Computed values

Crystal, Space group, Functional, Remark, Bulk modulus B [GPa]
orthorhombic Hf3CP, Cmcm, PET-OMAD-S (machine-learned potential), -, 170
orthorhombic Ni8Pd6PtFe, Cmmm, SevenNet-l3i5 (machine-learned potential), -, 178
tetragonal Os2Mn2V3Ta, I4mm, MACE-MPA-0 (machine-learned potential), -, 272
PtAg3, C2/m, PBEsol, -, 154
tetragonal strontium thiogallate (SrGa2S4), I422, r2SCAN, -, 40
Zr2Ga, I4/mcm, PBEsol, -, 115
monoclinic CuCsAs, C2/m, PBEsol, -, 23
tetragonal Cu2RhFe, I-4m2, MACE-MPA-0 (machine-learned potential), -, 171
ZrRuFeSn, F-43m, PBEsol, -, 200
orthorhombic Al3PAsSb, C2221, PBEsol, -, 69
Zr2Co3Si4, Cmce, PET-OMat-S (machine-learned potential), doubtful: the cell is unstable against strain in DFT, 179
tetragonal Ru4Mn2Mo5Ta, I4mm, MACE-MPA-0 (machine-learned potential), -, 214
trigonal NiPdCo6, P3m1, EAM (force field), -, 179
orthorhombic CdZn2CuSc3Si2, Amm2, SevenNet-l3i5 (machine-learned potential), -, 95
hexagonal Rh2Cr, P-62m, MACE-MPA-0 (machine-learned potential), -, 246
trigonal AgCo2Ru, P3m1, SevenNet-0 (machine-learned potential), -, 215
orthorhombic CuBSe2, Pna21, SevenNet-l3i5 (machine-learned potential), -, 71
orthorhombic Zn3HgSTe3, Amm2, Stillinger-Weber (force field), -, 58
Pd4Te, P-421c, r2SCAN, -, 140
SrCa3MgIn3, R3m, PET-OMat-S (machine-learned potential), -, 31
monoclinic NiMn2RhSe8, C2/m, rVV10, not the ground state, 49
monoclinic SnCa2SiO6, C2/m, r2SCAN, -, 175
CoV2S4, C2/m, r2SCAN, -, 117
tetragonal Ag2BeGeS4, I-4, PET-OMat-S (machine-learned potential), -, 65
orthorhombic PdCs2Te2, Pbam, HSE06, -, 21
tetragonal Al3Sc5, I4/mmm, PET-OMat-S (machine-learned potential), -, 65
Al2PAs, I-42d, PET-MAD-S 1.6 (machine-learned potential), -, 73
Fr3OI, P63/mmc, PET-MAD-S 1.6 (machine-learned potential), -, 9
monoclinic In2Au5, C2/c, PBEsol, -, 117
MoWNi6Ga4, I4/mmm, MACE-MPA-0 (machine-learned potential), -, 192
hexagonal Zn3Ni2Sr, P6/mmm, PET-OMat-S (machine-learned potential), -, 78
rhombohedral In5P4As, R-3m, PBEsol, -, 82